formula	space group	functional	result
cubic Sc2NiPt	Fm-3m, no. 225	the RPA on formation and cohesion (on r²SCAN's orbitals)	RPA formation energy -0.88 eV/atom; E_coh (RPA) 5.31 eV/atom
orthorhombic MnB4(101) slab	Pnnm, no. 58	r2SCAN	workfunction 4.92 eV
rhombohedral LaGa3O6	R3, no. 146	r2SCAN	ρ_calc 5.42 g cm⁻³; energy relative to competing phases 187 meV atom⁻¹; cohesive energy of the solid 5.29 eV/atom
triclinic Na2W4O13	P-1, no. 2	HSEsol	calculated minimum vertical gap between the valence and conduction bands 4.55 eV; ρ_calc 6.50 g cm⁻³; energy relative to competing phases 77 meV atom⁻¹
trigonal Fe7Ti4O18	P3, no. 143	r²SCAN+U	bulk modulus 169 GPa
trigonal Mg2HgO3	P3m1, no. 156	r²SCAN+rVV10	calculated minimum vertical gap between the valence and conduction bands 1.33 eV
orthorhombic Mn4Pd3Zn	Pmmm, no. 47	r2SCAN	rigidity modulus 59 GPa; modulus of elasticity 153 GPa
tetragonal LiZn2FeTe4	I-42m, no. 121	r²SCAN+rVV10	cell volume per atom 28.4 Å3/atom
monoclinic Cs3CoFe3O8	Cc, no. 9	HSE06	largest local moment 3.70 μ_B; saturation magnetization 0.00 T; energy gain of the FM state over the most stable alternative spin configuration -484 meV per magnetic atom
hexagonal W3Ge2	P63/mmc, no. 194	r2SCAN	E_form 0.30 eV/atom
monoclinic Li2MgCdHfO5	Cm, no. 8	derived from the RPA on the volume (on r²SCAN's orbitals)	RPA mass density 6.56 g cm⁻³
triclinic Bi4Fe2O9	P1, no. 1	r²SCAN+rVV10	ρ_calc 7.76 g cm⁻³; energy relative to competing phases 90 meV atom⁻¹; cohesive energy of the solid 4.43 eV/atom